First-principles data

Formula  Space group  Case  Theory  Remark  Result  measured
Bi₂Ti₄O₁₁ (bismuth tetratitanate)  C2/m  (403̄) surface plane, O-terminated, with O and O beneath, from the bulk band edges  r2SCAN meta-GGA  -  electron affinity 4.89 eV  -
alpha-tellurium dioxide  P4₁2₁2  V_O  HSE06 hybrid DFT  further charges may be stable  transition level above valence band (+2/0) 1.92 eV; transition level below conduction band (+2/0) 2.24 eV  -
h-boron nitride  P6₃/mmc  Pᵢ  DD-RSH-CAM  -  emission width at 300 K (hole capture at charge -1) 0.68 eV  -
HfSiO₄ (hafnium silicate)  I4₁/amd  (V_Hf–V_O) defect complex  HSE06 hybrid DFT  -  binding energy (positive if they attract) (between neutral defects) 6.09 eV  -
Hf7TiO16  P1  O vacancy, site 1a at 0.36 0.12 0.3  r2SCAN with HSE06 band edges  further charges may be stable  zero phonon line (hole capture at charge +1) 3.51 eV; relaxation energy (hole capture at charge +1) 1.14 eV; mean phonon energy (hole capture at charge +1) 55 meV; lower bound on the Huang Rhys factor (hole capture at charge +1) 20.6; classical barrier to nonradiative capture (hole capture at charge +1) 1.23 eV; emission peak if radiative (hole capture at charge +1) 2.37 eV  -
PbSnTe₂  R3m  N_Te, 3a position with (x, y, z) = (0, 0, 0.77)  r2SCAN+rVV10 with HSE06 band edges  -  transition level above valence band (0/-1) 0.01 eV; transition level below conduction band (0/-1) 0.52 eV  -
Li₂Mg₂P₃O₉N  P2₁3  V_O, 12b site (0.01, 0.89, 0.21), in equilibrium with the compound's decomposition products  r2SCAN with HSE06 band edges  further charges may be stable  formation energy with Fermi level at valence band top (charge +2) -3.62 eV; formation energy with Fermi level at valence band top (charge +1) -0.95 eV; formation energy with Fermi level at valence band top (charge 0) 1.51 eV; formation energy with Fermi level at valence band top (charge -1) 7.47 eV; formation energy with Fermi level at valence band top (charge -2) 14.18 eV  -
(100)-oriented TiMnPd₆ surface  P4/mmm  TiMnPd₂-terminated, with 4 Pd beneath and, on the other side, terminated by 4 Pd, with TiMnPd₂ beneath  r2SCAN meta-GGA  -  mean surface energy 1.83 J/m²; mean tensile surface stress averaged over directions 1.7 N/m  -
C15 CaPt2  Fd-3m  (110) surface, ending in half a plane of Pt over CaPt  r2SCAN meta-GGA  -  surface energy 1.48 J/m2  -
argutite (germanium dioxide)  -  (N_O–Si_Ge) defect complex  HSE06 hybrid DFT  -  net spin moment (charge 0) 1 μB; net spin moment (charge -1) 0 μB  -
HgZn₂Se₃  Cc  Se_Hg  r2SCAN+rVV10 with HSE06 band edges  further charges may be stable  transition level above valence band (+2/+1) 0.07 eV; transition level below conduction band (+2/+1) 1.37 eV; transition level above valence band (+1/0) 0.40 eV; transition level below conduction band (+1/0) 1.04 eV; transition level above valence band (0/-2) 1.37 eV; transition level below conduction band (0/-2) 0.07 eV  -
CaC₁₂  P6/mmm  -  r2SCAN+rVV10  -  exfoliation energy 29.2 meV/Å²; exfoliation energy 36 meV/atom; layer states at Fermi level 0.18 per eV per atom; layer work function 3.54 eV; layer thickness between outermost nuclei 4.54 Å  -
Ge (germanium)  P4₃2₁2  (101) surface plane, Ge-terminated, with 2 Ge beneath  r2SCAN meta-GGA  -  surface energy 0.80 J/m2  Ge (Fd-3m): surface energy 1.06 J/m² ({111} implied)
(110)-oriented CrNbF₆ surface  I4/mmm  terminated by half a plane of F, with CrNbF₄ beneath, from the bulk band edges  HSE06 hybrid DFT  -  electron affinity 3.18 eV  -
Ca2ZnN2  I4/mmm  interstitial H, in the growth that favours it most  r2SCAN with HSE06 band edges  -  formation energy with Fermi level in mid gap 0.54 eV  -
akimotoite (MgSiO3)  R-3  Mg on Si's site, in the growth that favours it most  r2SCAN with HSE06 band edges  further charges may be stable  formation energy with Fermi level at valence band top (charge -1) 5.42 eV; formation energy with Fermi level at valence band top (charge -2) 8.36 eV  -
Sc5SbS4  Immm  (011) surface, ending in half a plane of Sc over S, Sc, S and Sc  r2SCAN meta-GGA  -  tensile surface stress averaged over directions -0.5 N/m  -
(100)-oriented Al₈O₅(BO₄)(BO₃)₃ surface  C2/m  terminated by O (out of 3 O), with O (out of AlO₅), half a plane of Al, O, AlO₄ (out of AlO₅), 2 O (out of 3 O) and B beneath, from the bulk band edges  HSE06 hybrid DFT  -  ionization energy 9.70 eV  -
(112̄2)-oriented CaAl₁₂Si₄O₂₇ surface  P3̄  terminated by O (out of 3 O), with half a plane of O, 2 O (out of 3 O) and O beneath  r2SCAN meta-GGA  -  surface energy 1.60 J/m2  -
(101̄1)-oriented Rb₅InPb₈ surface  R3̄m  terminated by half a plane of Rb, with Rb and Pb beneath  r2SCAN meta-GGA  -  tensile surface stress averaged over directions 0.0 N/m  -
(111)-oriented CsCl-type CoGa surface  -  terminated by half a plane of Co, with Ga beneath  r2SCAN meta-GGA  -  tensile surface stress averaged over directions 3.0 N/m  -
1T-platinum disulfide  -  N_S  r2SCAN+rVV10 with HSE06 band edges  -  zero phonon line (hole capture at charge -1) 0.81 eV; relaxation energy (hole capture at charge -1) 0.22 eV; mean phonon energy (hole capture at charge -1) 47 meV; lower bound on the Huang Rhys factor (hole capture at charge -1) 4.8; classical barrier to nonradiative capture (hole capture at charge -1) 0.39 eV; emission peak if radiative (hole capture at charge -1) 0.59 eV  -
GeO  Pca21  (120) surface, ending in Ge over O, from the bulk band edges  HSE06 hybrid DFT  -  electron affinity 2.58 eV  -
K₃Au₃Sb₂  R3̄m  Ba_Au  r2SCAN+rVV10 with HSE06 band edges  further charges may be stable  transition level above valence band (+1/0) 1.38 eV; transition level below conduction band (+1/0) 0.01 eV  -